## TaNbCAs in P-3m1
DFT (r2SCAN) results
states at Fermi level with spin-orbit coupling: 0.31 per eV per atom